First-principles data

Task: estimate the rev-vdW-DF2 result for the band of the symmetric C-H stretch of CH2 bonded to C and Si (mixed with the C-H stretch of CH2 bonded to two C; one mode per cell) at the reacting site after the step Si-H* + Si(nPr)(OMe)3 → Si-Si(nPr)(OMe)2* + MeOH on Si(100)-(2×1):H with one H bonded to each Si of every dimer (cell covering 1.2 square nanometres) (remark: not checked against measurements; the product may have lower forms).
Answer: surface-normal component of the infrared intensity per cell 11 km/mol

Q: What does DFT-PBEsol give for the band of the antisymmetric Si-Cl stretch of Cl bonded to Si (mixed with the skeletal bend at Si bonded to three Cl and O; 2 modes per cell) at the reacting site after the step Hf-O-H* + SiCl4 → Hf-O-SiCl3* + HCl (earlier: HfCl4 binds at O-H and loses Cl as HCl, then H2O replaces the grafted group's Cl with OH, releasing HCl (three times)) on low-cristobalite SiO₂(101) (single-silanol coverage: 4.9 nm⁻²) (cell covering 1.6 square nanometres) (remark: not checked against measurements; a dipole slope is far from the other methods'; the product may have lower forms)?
A: The surface-normal component of the infrared intensity per cell is 77 km/mol.